Simulation summary

compound & symmetry & theory & result \\
\hline
CaLaPd5Sb2 & P4/mmm & r2SCAN meta-GGA & reflectance (450 nm) 47 %; reflectance (550 nm) 53 %; reflectance (633 nm) 53 %; reflectance (650 nm) 55 % \\
Ti3Ga5 & No. 63 & r2SCAN meta-GGA & states at the Fermi level 0.45 per eV per atom \\
Ca3Pt3Ga & No. 63 & r2SCAN meta-GGA & states at the Fermi level per eV per atom of its element (Ca 3d) 0.25; states at the Fermi level per eV per atom of its element (Pt 5d) 0.20; states at the Fermi level per eV per atom of its element (Ga 4s) 0.086; states at the Fermi level per eV per atom of its element (Ga 4p) 0.53 \\
Sr2WO5 & No. 63 & r2SCAN + SOC & valence spin splitting 0.00 meV; valence spin splitting coefficient α 0.00 eV Å; conduction spin splitting 0.00 meV; conduction spin splitting coefficient α 0.00 eV Å \\